Simulation summary

PtW6Mo12Se36 (P3m1) by r2SCAN+rVV10 => theoretical E_gap 0.99 eV